Computed values

Compound & Case & Theory & Remark & Result \\
\hline
atomic H adsorbed on β-Si3N4(0001) with 6.0 F and 6.0 NH per nm² & at an adsorbate coverage of 0.67 per square nanometre & rev-vdW-DF2//r2SCAN+rVV10 & not checked against measurements & adsorption energy (negative if bound) -0.09 eV; adsorption energy (against half a free H2 molecule) 2.34 eV \\
SiH2Cl2/Si(100)-(2×1) with NH2 and H on opposite ends of each dimer and every NH2 on the same side of the row & undissociated, 0.85 molecules/nm² & RPBE-D3//r2SCAN+rVV10 & not checked against measurements; at best metastable, as a reacted form is lower in r2SCAN+rVV10 & adsorption energy (negative if bound) -0.42 eV \\
SiCl4 adsorbed on the clean m-HfO2(-111) surface & undissociated, 0.76 molecules/nm² & HSE06-D3//r2SCAN+rVV10 & not checked against measurements; at best metastable, as a reacted form is lower in r2SCAN+rVV10 & adsorption energy (negative if bound) -2.06 eV \\
Cl2 adsorbed on H-terminated Ge(100)-(2×1) with one H per dimer atom & undissociated, 0.78 molecules/nm² & r2SCAN+rVV10 & not checked against measurements; at best metastable, as a reacted form is lower in r2SCAN+rVV10 & adsorption energy (negative if bound) -0.31 eV \\
HfCp2Cl2 adsorbed on bare monoclinic WO3(001) & coverage 0.92 per nm², intact & HSE06-D3//r2SCAN+rVV10 & not checked against measurements; at best metastable, as a reacted form is lower in r2SCAN+rVV10 & adsorption energy (negative if bound) -1.33 eV \\
RuCp2 adsorbed on bare Si0.5Ge0.5(100), with buckled dimers (p(2×2)) & coverage 0.82 per nm², intact & r2SCAN+rVV10 & this method missed its lab check; partly dissociated, with a bond stretched by over 18%; one random arrangement of the alloy & adsorption energy (negative if bound) -1.76 eV \\
SiMe4 adsorbed on α-cristobalite SiO2(101) with 4.9 single silanols per nm² & undissociated, 0.61 molecules/nm² & r2SCAN+rVV10 & this method missed its lab check & adsorption energy (negative if bound) -0.43 eV \\
AlH3(N(CH3)3) adsorbed on Al-terminated θ-CuAl2(001) precovered with 1.1 dmap per nm² & 1.83 nm² cell, dmap: 1-dimethylamino-2-propoxide & rev-vdW-DF2 & this method missed its lab check on clean surfaces; the surface itself rearranges & adsorption energy (negative if bound) -1.61 eV \\
HCHO adsorbed on the hydroxylated monoclinic ZrO2 (-111) surface (4.5 bridging OH/nm²) & undissociated, 0.75 molecules/nm² & r2SCAN+rVV10 & not checked against measurements; a bond of the surface opens & adsorption energy (negative if bound) -1.54 eV \\
H2O adsorbed on hydroxylated wurtzite ZnO(10-10), with 3.0 terminal OH, 3.0 bridging OH and 3.0 H2O per nm² & undissociated, 0.75 molecules/nm² & HSE06-D3//r2SCAN+rVV10 & not checked against measurements & adsorption energy (negative if bound) -0.62 eV \\
SiMe3(NMe2) adsorbed on amorphous Al2O3 with 7.2 OH per nm² & undissociated, 0.90 molecules/nm² & RPA@PBEsol//r2SCAN+rVV10 & not checked against measurements; one small patch, and a learned potential made the glass; the surface is metastable, as it has a lower form & adsorption energy (negative if bound) -0.85 eV \\
TeEt2 adsorbed on bare Cu(111) & coverage 1.14 per nm², intact & vdW-DF2 & the same calculation in r2SCAN+rVV10 missed its lab check & adsorption energy (negative if bound) -0.86 eV \\